DFT results

[transition-state theory on r2SCAN+rVV10] silicon-rich hydrogenated amorphous silicon nitride (SiN:H) with 13% H (modelled as Si52N56H16), reaction Si-Si + H2O → Si-OH + H-Si of one molecule with one Si-Si bond, at one 2.6 Å bond picked for a low transition state, with the attacked Si bonded to 2 N and 2 Si, and the leaving Si to 1 N and 3 Si at angles of 109°, 112° and 126° to the bond (remark: not checked against measurements; the glass is a bond-switching model; may be several orders of magnitude too high; no tunnelling or back reaction): log10 of the first-order rate constant in s⁻¹ at 25 °C for a molecule adjacent to the bond = -0.9, log₁₀ of the pseudo-first-order rate constant per bond in s⁻¹, in equilibrium with gas at 1 bar and 25 °C = -0.9